First-principles data

Th₂ZrO₆ (space group Immm, orthorhombic) was studied in DFT-r2SCAN, where its shear modulus equals 87 GPa and its Young's modulus equals 230 GPa.
La7YGa8O24 (space group Pm) was studied in DFT-HSE06, where its net magnetization equals 0.00 Bohr magnetons per atom.
Within r2SCAN+U, Fe₁₂SiO₄(PO₄)₇ (space group P1, triclinic) is found to have an E_form of -2.16 eV per atom.
CaRh2ZnP (space group P4/nmm) was studied in DFT-r2SCAN, where its net magnetization equals 0.00 Bohr magnetons per atom.
Within r2SCAN+rVV10, ordered Sn₀.₅Ge₂.₅As (space group R3m, rhombohedral) is found to have a shear modulus of 37 GPa and a Young's modulus of 92 GPa.
Within DFT-PBEsol, Zr₂ON₂ (space group Pnma, orthorhombic) is found to have an atomic volume of 11.1 Å3/atom.
RbSc₇Ta₂B₁₆O₂ (space group P-6m2, hexagonal) was studied in r2SCAN+rVV10, where its atomic volume equals 10.3 Å3/atom.
Within an optimally tuned hybrid with spin-orbit coupling, InNHF (space group P2₁, monoclinic) is found to have a computed E_gap of 3.28 eV.